{"compound": "CaSn3Se4", "space_group": "Pm-3m", "method": "GGA-PBEsol", "remark": "doubtful", "energy of mixing from SnSe and CaSe in the Fm-3m structure [meV/atom]": -2.635}